HISS run on O vacancy in the vicinity of the a-In2O3/a-HfO2 interface, at a depth of 4.2 Å in amorphous HfO2 from interface 2, 3-fold coordinated by Hf (remark: one site in one model; shallow levels aren't counted; a lower structure may be missing) finished: q for E_VBM ≤ EF ≤ E_CBM in a-In2O3 = 2 e